Calculated properties

compound & symmetry & system & theory & remark & result \\
\hline
amorphous mixed oxide of indium, gallium and zinc in the atomic proportions 2:1:1 & - & In atom (bonded to 5 O; 3.66 Å from the defect) at interstitial H (charge +1; as a hydroxyl; nearest metals In at 2.6 Å, Ga at 2.6 Å, In at 2.7 Å, Ga at 2.8 Å and In at 2.8 Å) & r²SCAN & not checked against measurements; a learned potential made the glass; without the cell's charged background, about 0.2 eV higher per unit of positive charge; with the core hole its sign may differ & initial-state contribution to the In 1s binding energy shift from the average over In atoms in the defect-free film 0.17 eV; initial-state In 1s core-level shift (CLS) from the same atom's binding energy in the pristine structure -0.03 eV \\
AlN & P6$_3$mc, no. 186 & ordered substitutional alloy with Y occupying 1/2 of the Al sites, WZ structure, P3m1 AlYN$_2$ cell, charge state q = 0, Y substituted on whole (0001) planes, tension ∥ [0001], other σ$_{ij}$ = 0 & r²SCAN & - & length of the most stretched Y–N bond at 0% tensile strain 2.345 Å; length of the most stretched Y–N bond at 1% tensile strain 2.353 Å; length of the most stretched Y–N bond at 2.5% tensile strain 2.367 Å; length of the most stretched Y–N bond at 5% tensile strain 2.398 Å; length of the most stretched Y–N bond at 7.5% tensile strain 2.440 Å; length of the most stretched Y–N bond at 10% tensile strain 2.496 Å \\
cubic Rh & Fm$\bar{3}$m, no. 225 & migration of a substitutional Ti impurity atom into a neighboring V_Rh, d = 2.69 Å, Δ(x, y, z) = (0, 0.5, 0.5) in fractional coordinates & GGA-PBEsol & not checked against measurements & forward hop barrier 1.15 eV \\
alpha-AlF$_3$ (01$\bar{1}$2), 5-fold coordinated site & - & ligand transfer F* + BCl3 → Cl* + BFCl2, which hands Cl to a top Al atom (originally bonded to 5 F), in-plane supercell area: 1.92 nm2 & ωB97M-V//r²SCAN+rVV10 & r2SCAN+rVV10 missed its lab check on barriers; a lower path may exist; the ligand ends on another atom; the saddle may be that of another motion & overall energy barrier, desorption included (largest energy rise from any state to any later state) 0.77 eV \\
diamond cubic Si & Fd$\bar{3}$m, no. 227 & substitutional palladium (PdSi), charge -1, spin 1/2, about C1 symmetry, nucleus: Si with 4 Si at 2.35 to 2.38 Å, 3.67 Å from the atom with the most spin, mean of 2 alike & PBEsol on HSE06 geometries & not the lowest state that a search found; the ground state is unsure & Voronoi atomic spin population ρ 0.018 electrons \\
gaseous FeF2(CO)4 & - & name: tetracarbonyldifluoroiron & ωB97M-V//ωB97X-D3(BJ) & not checked against measurements; far from the other functionals; a ground state's spin is unsure & vertical EA 0.80 eV; EA_ad (rearranged anion structure) 1.96 eV \\
aqueous cleavage of the Si-N bond of Si(NH2)-NH at a corner of the cage Si4(NH)6, whose other corners bear H (a cluster model of silicon nitride) by acid hydrolysis with H3O⁺ & - & microsolvated by 3 extra waters, 1 mol/L etchant, associative route & ωB97M-V/C-PCM//B3LYP-D4 & this method missed its lab check; the change with temperature is unreliable; ωB97M-V's Si-N barriers are far below those from measured etch rates & log₁₀(k$_{TST}$/s⁻¹) per bond (80 °C, [etchant] = 1 M) 10.9; log₁₀(k$_{TST}$/s⁻¹) per bond (160 °C, [etchant] = 1 M) 10.7 \\
an isolated pair of neutral He and Sr atoms & - & lowest electronic state found, relative to the separate atoms & scalar-relativistic Hartree-Fock & not checked against measurements & energy relative to the separated atoms at R = 1.3 Å 9.562 eV; energy relative to the separated atoms at R = 1.4 Å 6.805 eV; energy relative to the separated atoms at R = 1.5 Å 4.853 eV; energy relative to the separated atoms at R = 1.6 Å 3.486 eV; energy relative to the separated atoms at R = 1.8 Å 1.884 eV; energy relative to the separated atoms at R = 2 Å 1.122 eV \\